Simulation summary

gaseous PO2H, name: hydridodioxophosphorus by binary-encounter-Bethe (BEB) theory on G0W0 levels//ωB97X-D3(BJ) (remark: not checked against measurements) => electron energy at which the ionization cross section peaks 90 eV
O vacancy with 2 N in place of 2 O beside it near the interface of amorphous Al2O3 on amorphous SiO2, z = 1.2 Å into amorphous Al2O3, with z = 0 at interface 1 by TASK (remark: one site in one model; one charge is only metastable; the glass itself may hold the carrier; the same calculation in HSE06 missed its lab check) => defect level (+3/+2) above EV of a-Al2O3 -0.87 eV
arsenic dangling bond with two Ga and one In back-bond neighbors near the interface between Al2O3 and In0.5Ga0.5As(110), 1.1 Å into the In0.5Ga0.5As from interface 2, the lower (110) face of In0.5Ga0.5As against Al2O3, total charge 0, reaction: As-H → bare As + H in a nearby bond by RPBE + transition-state theory with a kT/h prefactor (remark: one path at one site in one model; the products have a lower arrangement; not checked against measurements) => decadic logarithm of the ZPVE-corrected rate constant of the reverse reaction in s⁻¹ at 125 °C 10.5, decadic logarithm of the ZPVE-corrected rate constant of the reverse reaction in s⁻¹ at 400 °C 11.7
monoclinic ZrO2 (P21/c), interstitial Zr, net spin 0 μB at charge +4 and 1 μB at charge +3 by HSE06 + one-dimensional multiphonon theory (remark: an unsure charge correction; from an extrapolated curve; other routes probably dominate; such values missed their lab check badly, and real capture can be far faster) => σn(T = 300 K) for direct multiphonon capture of an electron at a defect of charge +4 2.8e-20 cm², σn(T = 150 K) for direct multiphonon capture of an electron at a defect of charge +4 1.4e-20 cm², σn(T = 450 K) for direct multiphonon capture of an electron at a defect of charge +4 1e-19 cm², nonradiative electron capture coefficient at 300 K, direct multiphonon emission, for a center initially in charge state +4 1.9e-13 cm³/s, local Arrhenius activation energy of the electron-capture cross-section σn at about 300 K, trap charge +4 before capture 0.06 eV
the transition state of the gas-phase ligand exchange WOF4 + In(CH3)3 → WO(CH3)F3 + In(CH3)2F, singlet path, step 2 of 2 by ωB97X-D3(BJ) => magnitude of the imaginary vibrational frequency 80 cm-1, Hirshfeld partial charge summed over the first reactant's atoms -0.32 e
F-covered amorphous HfO2 (6.7 F atoms/nm²), ligand transfer F* + GaCl3 → Cl* + GaFCl2, which hands Cl to a top Hf atom (originally bonded to 5 F and 1 O), cell area 1.19 nm² by transition-state theory on HSE06-D3(BJ)//r2SCAN+rVV10 (remark: r2SCAN+rVV10 missed its lab check on barriers; a higher saddle may lie on the way; a lower path may exist; one patch of a glass that a learned potential made; the barrier may be largely the molecule's release from another site; the products lie above the transition state; the surface is metastable, as it has a lower form) => common logarithm of the elementary-step rate constant in s⁻¹ at 150 °C, referenced to the adsorbed state 1.8, common logarithm of the elementary-step rate constant in s⁻¹ at 250 °C, referenced to the adsorbed state 3.8, common logarithm of the elementary-step rate constant in s⁻¹ at 350 °C, referenced to the adsorbed state 5.1
HF(aq) with H3O⁺(aq) cleaving the Si-Si bond of SiHF-Si on an edge of a ten-atom silicon cluster capped with H modelling a (100) surface, explicit solvation by 3 extra waters, 1 molar etchant in preassociated form, associative channel, distinct from the lowest channel identified by ωB97M-V/C-PCM//B3LYP-D4 (remark: this method missed its lab check; the vibrations don't confirm a saddle) => free energy of activation ΔG_act (25 °C, max. rise from reactants or any prior minimum) 141.1 kJ/mol
GaAlSb2 (P-4m2, tetragonal), Te substituting for Sb, ordered alloy, chemical potentials referenced to the elemental phases by rev-vdW-DF2 with HSE06 band edges (remark: not checked against measurements) => formation energy for EF in the middle of the band gap -0.10 eV, thermodynamically stable charge state at EF = E_VBM + Eg/2 1 e
rhombohedral lanthanum aluminate, Re substituting for Al by DD-RSH-CAM => emission bandwidth at 300 K for electron capture by a center of charge +2 0.77 eV
interstitial-type O defect near the interface of a monoclinic HfO2(001) layer on non-crystalline SiO2, distance 5.5 Å into a-SiO2 from interface 1, bonding: 1 O (charge +2), 2 Si (charge -2), EF = VBM of m-HfO2, referenced to O2 molecules by HISS (remark: one site in one model; includes a wider rearrangement of the stack; the defect moves or rebonds away from this site; its depth differs with its charge; not checked against measurements) => formation energy for a defect charge of +2 -3.99 eV
Cu(C2H4) on θ-CuAl2(101), Al/Cu termination by r2SCAN+rVV10//rev-vdW-DF2 (remark: the same calculation in rev-vdW-DF2 missed its lab check) => formation energy with Cu(s), CH4(g) and H2(g) as reference states 1.88 eV
dissociation of W(CH3)6* into W(CH2)(CH3)5* and H* on the Si-terminated (112) surface of tetragonal WSi2 precovered with 14.5 Si/nm², A = 1.24 nm² by harmonic transition-state theory on r2SCAN+rVV10//rev-vdW-DF2 (remark: the same calculation in rev-vdW-DF2 missed its lab check on clean surfaces' barriers; an adsorbed state may be short-lived; the search may have missed a lower arrangement of the layer; a lower path, on which other bonds change too, may exist; the barrier may be too low, as DFT didn't follow the whole path; may be too fast, as any rise to the separated fragments isn't counted) => log10 of the forward rate coefficient in s⁻¹ at 200 °C -5.6, log10 of the forward rate coefficient in s⁻¹ at 300 °C -2.2, log10 of the forward rate coefficient in s⁻¹ at 400 °C 0.3
a-In–Ga–Zn–O with cation ratio In:Ga:Zn = 4:1:1, O atom (bonded to 4 In at 2.07 to 2.36 Å), non-defective cell, melt-quench realization 5 by LAK on r2SCAN geometries (remark: such values missed their lab check; a learned potential made the glass) => electric quadrupole coupling constant C_Q of the O-17 nucleus 2.76 MHz
hexafluoroacetylacetone (enol) adsorbed on fluorinated bixbyite In2O3(111), with 3.4 bridging F per nm², coverage 0.56 per nm², intact by ωB97M-V//r2SCAN+rVV10 (remark: not checked against measurements; at best metastable, as a reacted form is lower in r2SCAN+rVV10; a bond of the surface opens) => adsorption energy E_ads (negative = exothermic) -1.65 eV
amorphous GeSe, reaction Ge-Ge + HF → Ge-F + H-Ge of one molecule with one Ge-Ge bond, at one 2.5 Å bond picked as typical, with the attacked Ge bonded to 2 Se and 2 Ge, and the leaving Ge to 2 Se and 2 Ge at angles of 92°, 99° and 144° to the bond by PBE0-D3(BJ) on r2SCAN+rVV10 geometries (remark: a learned potential made the glass) => theoretical Γ-point band gap of the cell before the molecule is introduced 1.97 eV, theoretical Γ-point electronic gap of the cell in the initial state (molecule in place, not yet reacted) 1.98 eV, theoretical Γ-point band gap of the cell at the transition state 2.03 eV, theoretical HOMO–LUMO gap of the product cell at Γ 2.02 eV
amorphous InZnO_x (In/Zn = 5/1), O atom (bonded to 4 In; 3.60 Å from the defect) at an O vacancy (charge 0; the missing O was bonded to 2 In and 1 Zn; nearest metals In at 1.2 Å, In at 2.1 Å, Zn at 2.2 Å, Zn at 3.1 Å and In at 3.4 Å) by LAK on r2SCAN geometries (remark: such values missed their lab check; a learned potential made the glass) => electric quadrupole coupling constant C_Q of the O-17 nucleus 3.17 MHz
cubic yttrium oxide (Ia-3, cubic), Hf–Al defect pair (Hf_Y–Al_Y), charge +1, C1 symmetry, local vibrational mode: the highest of 2 found about its light atoms, mainly a stretch of O-Al by r2SCAN (remark: its lab check passed, but had no case like this; the structure may be metastable in r2SCAN) => harmonic frequency 678 cm-1
the reaction SiH3Cl* → SiH2Cl* + H* on Ru/Si-terminated CsCl-type RuSi(110) precovered with 14.4 Si per nm², 0.97 nm² cell by RPBE//rev-vdW-DF2 => transition-state energy relative to the gas-phase reactant 1.07 eV
amorphous In-Ga-Zn oxide (In:Ga:Zn = 3:1:1), O atom (neighbours Ga at 1.93 Å (which has 5 O), In at 2.07 Å (6 O), In at 2.19 Å (6 O)), defect-free, quenched sample 7, 1 eV broadening, energy scale calibrated to ZnO's measured peak by r2SCAN with a full core hole (remark: such values missed their lab check; a learned potential made the glass) => O K-edge onset energy (σ = 0.25 Mb) 531.62 eV, O K-edge XAS intensity-weighted average energy (IWAE, 528–548 eV) 538.57 eV, location of the 1st of 3 maxima in the O K-edge absorption cross-section 534.3 eV, O K-edge XAS peak position (peak 2 of 3) 537.1 eV, O K-edge absorption peak energy (3rd of 3 peaks) 542.9 eV
amorphous InGaO_x (In/Ga = 3/1), O atom (bonded to 2 In and 1 Ga; 3.22 Å from the defect) at interstitial H (charge +1; as a hydroxyl; nearest metals In at 2.4 Å, In at 2.6 Å, In at 2.6 Å, In at 2.8 Å and In at 2.9 Å) by LAK on r2SCAN geometries (remark: such values missed their lab check; a learned potential made the glass) => electric quadrupole coupling constant C_Q of the O-17 nucleus 4.58 MHz
c-boron nitride, vacancy–Be defect pair (V_N–Be_B), charge -1, spin 1/2, about Cs symmetry, nucleus: B with 4 N at 1.54 to 1.57 Å, 2.48 Å from the atom with the most spin, mean of 2 alike by HSE06 (remark: in a test radical the isotropic part was over 25% off the all-electron value) => boron-11 hyperfine tensor eigenvalue closest to zero 16.1 MHz, principal ¹¹B hyperfine coupling constant with the second-largest absolute value 16.7 MHz, ¹¹B hyperfine tensor eigenvalue of largest magnitude 21.8 MHz, core spin-polarisation contribution to the ¹¹B Fermi contact term -1.42 MHz
gas-phase ligand exchange Rh(EtCp)(chd) + Al(CH3)3 → Rh(CH3)(chd) + Al(EtCp)(CH3)2, chd: 1,3-cyclohexadiene by ωB97X-D3(BJ) => reacting Rh-C bond length in reactant 1 2.21 angstrom, Rh–C Mayer bond order in the first reactant (reacting bond) 1.84, Hirshfeld partial charge on the Rh atom of the first reactant 0.33 e, second reactant's reacting Al–C bond length 1.96 angstrom, Al–C Mayer bond order in the second reactant (reacting bond) 1.05, Hirshfeld charge of the aluminum atom in the second reactant 0.59 e
amorphous InZnO_x (In/Zn = 1/2), O atom (bonded to 1 In and 3 Zn; 3.96 Å from the defect) at interstitial H (charge +1; as a hydroxyl; nearest metals Zn at 2.4 Å, Zn at 2.4 Å, Zn at 2.5 Å, Zn at 2.6 Å and In at 2.6 Å) by r2SCAN (remark: such values missed their lab check; a learned potential made the glass) => electric quadrupole coupling constant C_Q of the O-17 nucleus -1.82 MHz, electric field gradient asymmetry parameter 0.82
wurtzite aluminum nitride, native N interstitial, spin state with total moment 1 μB for defect charge -2 and 0 μB for defect charge -3 by HISS (remark: one charge is never the lowest (negative U); such values missed their lab check) => emission linewidth at 0 K for hole capture by the -3 charge state 0.65 eV